DFT (r2SCAN) gives the (Sn_Hf + V_O) complex in monoclinic hafnium oxide a lowest energy found relative to the nearest pair (charge +2, 3.57 Å apart) of 0.42 eV, a lowest energy found relative to the nearest pair (charge +2, 3.73 Å apart) of 0.37 eV, a lowest energy found relative to the nearest pair (charge +2, 3.92 Å apart) of 0.34 eV, a lowest energy found relative to the nearest pair (charge +2, 4.28 Å apart) of 0.31 eV, a lowest energy found relative to the nearest pair (charge +2, 4.52 Å apart) of 0.35 eV and a lowest energy found relative to the nearest pair (charge +2, 4.77 Å apart) of 0.35 eV.
DFT (r2SCAN) gives the (Cl_O + Zn_Al) complex in corundum (alumina) a lowest energy found relative to the nearest pair (charge 0, 3.22 Å apart) of 0.53 eV, a lowest energy found relative to the nearest pair (charge 0, 3.43 Å apart) of 0.50 eV, a lowest energy found relative to the nearest pair (charge 0, 3.56 Å apart) of 0.57 eV, a lowest energy found relative to the nearest pair (charge 0, 3.86 Å apart) of 0.46 eV, a lowest energy found relative to the nearest pair (charge 0, 4.16 Å apart) of 0.61 eV and a lowest energy found relative to the nearest pair (charge 0, 4.33 Å apart) of 0.73 eV.